DFT results

Mn₄PdCo₃ [Im3̄m, No. 229] by HSE06 (remark: doubtful) => formation energy -0.21 eV atom⁻¹
WCu₂Br₆ [R3̄, No. 148] by HLE17 (remark: doubtful: a missing or small moment may come from starting with too little spin, or none) => electronic DOS in a window of about ±0.2 eV centered on the Fermi energy 1.260 states/eV per atom, maximum site-projected spin moment 0.009 μB
Bi₂SnAu₃ [I4/mmm, No. 139] by r2SCAN => electronic DOS in a window of about ±0.2 eV centered on the Fermi energy 0.448 states/eV per atom
MoWTaHf [Cmm2, No. 35] by PET-OMat-S (machine-learned potential) => atomic volume 17.7 Å3/atom